Simulation summary

F_i in monoclinic InGaZnO4 (No. 10) (Ga and Zn ordered in rows, charge +2, spin 3/2, about Cs symmetry, nucleus: In with 6 O at 2.14 to 2.25 Å, 6.61 Å from the atom with the most spin, mean of 2 alike) was studied in DD-PBE0 on HSE06 geometries (remark: the sign means little, as η is near 1), where its quadrupole coupling eQVzz/h of ¹¹⁵In equals 145 MHz.
Within hybrid DFT (HSE06), a nearest-neighbor Ge_In–N_O pair in bixbyite In2O3 (No. 206) (charge +3, spin 1/2, on the In site with 6 O at a mean 2.19 Å, about C1 symmetry, nucleus: In with 6 O at 2.11 to 2.30 Å, 3.21 Å from the atom with the most spin) is found to have a quadrupole coupling eQVzz/h of ¹¹⁵In of 177 MHz, a field-gradient asymmetry η of 0.31, a net spin on the atom (in its Voronoi cell) of 0.008 electrons, a net s spin on the atom (in its PAW sphere) of 0.003 electrons, a net p spin on the atom (in its PAW sphere) of 0.004 electrons and a net d spin on the atom (in its PAW sphere) of 0.004 electrons.